Li2Si3O7 (Pbcm) (uniaxially strained by +1.6% along [100], zero transverse strain) was studied in r2SCAN+rVV10 (remark: doubtful), where its orientationally averaged effective hole mass (harmonic average) equals 4.550 m0. Within DFT-PBEsol, Ca3Y3As2PS3 (Cm) (remark: doubtful: the gap is so narrow that the bands may be inverted) is found to have an orientationally averaged effective hole mass (harmonic average) of 0.364 m0. Sn2HfSSe5 (P3m1) was studied in rev-vdW-DF2, where its orientationally averaged effective hole mass (harmonic average) equals 0.703 m0. Within r2SCAN+D3(BJ), InSe (C2/m) (-0.5% biaxial strain in the (100) plane) (remark: doubtful: it relaxed to a cell whose proportions differ from the given one's by over 8%) is found to have an orientationally averaged effective hole mass (harmonic average) of 0.312 m0, an energy difference ΔE with respect to the unstrained lattice of 0.242 meV/atom and a half-trace of the in-plane stress tensor (compression negative) of -0.286 GPa. When unstrained InSe (γ, R3m) is measured, the hole mass is 0.17 m_e (along c, photoluminescence). Ac2CrAlO6 (P4/mmm) was studied in DFT-r2SCAN (remark: not the ground state), where its orientationally averaged effective hole mass (harmonic average) equals 1.705 m0, its arithmetic mean of the Voigt and Reuss shear moduli equals 128.5 GPa, its modulus of elasticity (Hill average) equals 317.4 GPa, its elastic stiffness c11 equals 378.0 GPa, its elastic stiffness c12 equals 101.8 GPa and its elastic stiffness c13 equals 118.4 GPa. Within DFT-PBEsol, RbK2Cu3P2 (R-3m) is found to have an orientationally averaged effective hole mass (harmonic average) of 0.742 m0. Within DFT-PBEsol, Mg2C3 (Pnnm) (+2% biaxial strain in the (001) plane, other dimensions held) (remark: doubtful) is found to have an orientationally averaged effective hole mass (harmonic average) of 1.250 m0. Ga5InP4Sb2 (Pmm2) was studied in TM, where its orientationally averaged effective hole mass (harmonic average) equals 0.140 m0. Within r2SCAN+D3(BJ)-ATM, Lu2ScAlO6 (C2/m) (uniaxially strained by +3% along [010]) is found to have an orientationally averaged effective hole mass (harmonic average) of 1.415 m0. C5FeO5 (C2/c) (at 0.5 GPa) was studied in LDA+U (remark: doubtful), where its orientationally averaged effective hole mass (harmonic average) equals 5.613 m0. C4S6 (P2_1/c) (-1% equibiaxial strain in (010)) was studied in rVV10, where its orientationally averaged effective hole mass (harmonic average) equals 1.730 m0, its energy difference ΔE with respect to the unstrained lattice equals 0.146 meV/atom and its half-trace of the in-plane stress tensor (compression negative) equals -0.121 GPa. Within r2SCAN+rVV10, SrBr2 (R-3m) is found to have an orientationally averaged effective hole mass (harmonic average) of 0.960 m0. CH4N2S (P-42_1m) was studied in rVV10, where its orientationally averaged effective hole mass (harmonic average) equals 2.165 m0. Na4Y2ScInSe8 (C2/m) was studied in DFT-PBEsol, where its orientationally averaged effective hole mass (harmonic average) equals 0.317 m0. Within TASK, Cu2Bi2O2SSe (P4mm) is found to have an orientationally averaged effective hole mass (harmonic average) of 0.753 m0. NaAuO2 (Cmcm) (uniaxially strained by +3% along [010], zero transverse strain) was studied in AM05, where its orientationally averaged effective hole mass (harmonic average) equals 2.145 m0, its energy difference ΔE with respect to the unstrained lattice equals 4.756 meV/atom and its σ_uniaxial (tensile > 0) equals 3.123 GPa. t-ZrO2 was studied in DFT-PBEsol (remark: doubtful), where its orientationally averaged effective hole mass (harmonic average) equals 1.532 m0. LiCd2GaS4 (I-42m) was studied in DFT-r2SCAN, where its orientationally averaged effective hole mass (harmonic average) equals 0.525 m0. tetragonal Lu2Ge2O7 was studied in DFT-PBEsol (remark: doubtful), where its orientationally averaged effective hole mass (harmonic average) equals 2.460 m0. PbZrO3 (Amm2) was studied in AK13, where its orientationally averaged effective hole mass (harmonic average) equals 0.770 m0. Pb3MgS4 (P4/mmm) (+3% equibiaxial strain in (001)) was studied in DFT-PBEsol (remark: doubtful: the gap is so narrow that the bands may be inverted), where its orientationally averaged effective hole mass (harmonic average) equals 0.112 m0. Within DFT-PBEsol, LiCd2GaTe4 (I-42m) (on the lattice of LiCd2InTe4) (remark: doubtful) is found to have an orientationally averaged effective hole mass (harmonic average) of 0.252 m0. C4H8N10O8 (P-1) was studied in HSE06+D3(BJ) (remark: doubtful), where its orientationally averaged effective hole mass (harmonic average) equals 6.624 m0. C6H8B2O4 (P-1) (+2.4% equibiaxial strain in (010)) was studied in HSE06+D3 (remark: doubtful), where its orientationally averaged effective hole mass (harmonic average) equals 1.668 m0.